DFT results

crystal	symmetry	system	theory	remark	isotropic ²⁹Si hyperfine coupling a [MHz]	axial ²⁹Si hyperfine coupling b (A∥ = a + 2b) [MHz]
diamond cubic Si	Fd-3m	Ag on Si's site next to interstitial H, charge 0, spin 1, about C3v symmetry, nucleus: Si with 3 Si at 2.32 to 2.33 Å and 1 Ag at 2.44 Å, with the most spin, mean of 3 alike	PBEsol on HSE06 geometries	not fully relaxed; the isotropic part lacks core polarization	-31.1	-14.1